First-principles data

Calculations on the gas-phase dissociative ionization e⁻ + SeEtF → SeF + C2H5⁺ + 2 e⁻ with PBE0-D3(BJ)//ωB97X-D3(BJ) (remark: not checked against measurements) yield a thermochemical onset at 0 K of 10.82 eV.
With r2SCAN-D4//ωB97X-D3(BJ), we obtain for the gas-phase dissociative ionization e⁻ + Ga(C5Me5)Me → GaMe + C5Me5⁺ + 2 e⁻ (remark: not checked against measurements) a thermochemical onset at 0 K of 7.75 eV.
With ωB97M-V//ωB97X-D3(BJ), we obtain for the gas-phase ion-pair formation e⁻ + Si(allyl)Cl3 → Si(allyl)Cl2⁺ + Cl⁻ + e⁻ (remark: not checked against measurements) a thermochemical onset at 0 K of 8.13 eV.
With PBE0-D3(BJ)//ωB97X-D3(BJ), we obtain for the gas-phase electron-impact dissociative ionization e + SiF2(NH3) → SiF(NH3)⁺ + F + 2e (remark: not checked against measurements) a thermochemical onset at 0 K of 12.33 eV.
Calculations on the reaction NHBr(g) + e⁻ → NH(g) + Br⁻(g) with ωB97M-V//ωB97X-D3(BJ) (remark: not checked against measurements) yield a thermochemical onset at 0 K of -1.14 eV.
Calculations on the gas-phase dissociative ionization e⁻ + Hf(SiH3)(OMe)3 → Hf(SiH3)(OMe)2 + OCH3⁺ (rearranged) + 2 e⁻ with r2SCAN-D4//ωB97X-D3(BJ) (remark: not checked against measurements) yield a thermochemical onset at 0 K of 12.68 eV.
Calculations on the gas-phase electron-impact dissociative ionization e + GeH2Br → GeHBr⁺ + H + 2e with r2SCAN-D4//ωB97X-D3(BJ) (remark: not checked against measurements) yield a thermochemical onset at 0 K of 11.11 eV.
With PBE0-D3(BJ)//ωB97X-D3(BJ), we obtain for the gas-phase DEA channel GeCl2(thf) + e⁻ → Cl⁻ + GeCl(thf) (thf: tetrahydrofuran) (remark: not checked against measurements) a thermochemical onset at 0 K of 0.60 eV.
With PBE0-D3(BJ)//ωB97X-D3(BJ), we obtain for the reaction GaHFCl(g) + e⁻ → GaFCl(g) + H⁻(g) (remark: not checked against measurements) a thermochemical onset at 0 K of 2.60 eV.
With B2GP-PLYP-D3(BJ)//ωB97X-D3(BJ), we obtain for the gas-phase dissociative ionization e⁻ + MgCl(OMe) → Mg(OMe)⁺ + Cl + 2 e⁻ (remark: not checked against measurements) a thermochemical onset at 0 K of 12.11 eV.
Calculations on the gas-phase dissociative ionization e⁻ + RhFCl → RhCl⁺ + F + 2 e⁻ with CCSD(T)//ωB97X-D3(BJ) (remark: not checked against measurements) yield a thermochemical onset at 0 K of 13.00 eV.
Calculations on the gas-phase dissociative ionization e⁻ + BiS → Bi + S⁺ + 2 e⁻ with ωB97M-V//ωB97X-D3(BJ) (remark: not checked against measurements) yield a thermochemical onset at 0 K of 13.68 eV.